According to LDA, intermetallic Y₄Co₄Ga (C2/m) has a ΔHf of -0.4 eV atom⁻¹.
According to SevenNet-l3i5 (machine-learned potential), Ta6MoW4Ru (Imm2) has a ΔHf of -0.2 eV atom⁻¹.
According to BLYP, Br1 La1 Ni1 O6 (P312) (remark: not the ground state; doubtful) has a ΔHf of -1.1 eV atom⁻¹.
At the LDA level, In4PSb3 (I-42m) (remark: doubtful: it includes the strain energy of another functional's geometry) shows a ΔHf of -0.1 eV atom⁻¹.
At the MACE-MPA-0 (machine-learned potential) level, the manganese platinum antimonide MnPt₅Sb (P4/mmm) shows a ΔHf of -0.3 eV atom⁻¹.
According to PBEsol, TbRu2CP (Cmcm) has a ΔHf of -0.7 eV atom⁻¹.
According to PET-MAD-S 1.6 (machine-learned potential), the vanadium palladium gold sulfide V₂PdAuS₄ (P3̄1m) has a ΔHf of -0.9 eV atom⁻¹.
According to vdW-DF-cx, the hafnium molybdenum zirconium silicide HfMoZr₂Si₄ (Pmmm) (remark: doubtful: it includes the strain energy of another functional's geometry) has a ΔHf of -0.4 eV atom⁻¹.
According to TM, intermetallic Ag₄SnBi (F4̄3m) has a ΔHf of 0.0 eV atom⁻¹.
At the RPA@PBEsol level, intermetallic Ru₂NiSn (P4/mmm) (remark: doubtful: it includes the strain energy of another functional's geometry) shows a ΔHf of 0.0 eV atom⁻¹.
According to SevenNet-0 (machine-learned potential), NaAu3VTe4 (P-43m) has a ΔHf of -0.3 eV atom⁻¹.
At the optPBE-vdW level, ZrSnSe4 (Imm2) shows a ΔHf of -0.9 eV atom⁻¹.
At the HSE06 level, Au6 B1 Bi2 (Fm3̄m) shows a ΔHf of 0.2 eV atom⁻¹.
At the WC level, intermetallic Fe₂NiPb (P4/mmm) shows a ΔHf of 0.4 eV atom⁻¹.
At the HSE06 level, the magnesium tantalum sulfide Mg₂TaS₃ (P3̄m1) (remark: doubtful: it includes the strain energy of another functional's geometry) shows a ΔHf of -1.1 eV atom⁻¹.
At the HSE06 level, the vanadium ruthenium palladium silicide VRuPdSi₃ (Pmm2) (remark: doubtful: it includes the strain energy of another functional's geometry) shows a ΔHf of -0.4 eV atom⁻¹.
At the r²SCAN level, Cs3Rb2CuSbP (R3m) shows a ΔHf of -0.4 eV atom⁻¹.
According to r2SCAN+rVV10, the potassium zinc cobalt hydride K₂ZnCoH₆ (P3̄m1) (remark: doubtful: it includes the strain energy of another functional's geometry) has a ΔHf of -0.2 eV atom⁻¹.
At the PBEsol level, the hafnium silver arsenide Hf₂AgAs₄ (P4̄m2) shows a ΔHf of -0.6 eV atom⁻¹.
According to r²SCAN, ScAu2O4 (I41/a) has a ΔHf of -1.4 eV atom⁻¹.
At the MACE-MPA-0 (machine-learned potential) level, Mg3 Se2 Sn3 Te4 (C2/m) shows a ΔHf of -0.6 eV atom⁻¹.
According to LDA, ordered Mg₀.₅Cd₀.₂₅Zn₀.₂₅O (Cmmm) has a ΔHf of -2.4 eV atom⁻¹.
According to MACE-MPA-0 (machine-learned potential), Mo4Cu3 (Fmmm) has a ΔHf of 0.2 eV atom⁻¹.
According to revTPSS, ZrNiGa (P63/mmc) (remark: doubtful: it includes the strain energy of another functional's geometry) has a ΔHf of -0.6 eV atom⁻¹.